Computed values

The (001) face of fcc strontium (12.0 Å film) was studied in RPBE, where its workfunction equals 2.4 eV. In experiments on Sr (Fm-3m), the work function is 2.7 eV (approximate value, photoelectric).
Within r²SCAN, the neutral niobium vacancy in C15 Cr2Nb in Fd-3m (24-atom cell, Nb-rich) is found to have a formation energy of 4.5 eV.
The (010) face of Mo2Ta2W in Fmmm (6.8 Å film) was studied in EAM (force field), where its E_surf equals 2.2 J m-2.
Within rev-vdW-DF2, a nanosheet of NbS4W in Pm (2 layers) is found to have a near-Fermi-level density of states (DOS, window half-width ≈ 0.2 eV) of 0.468 states/eV per atom.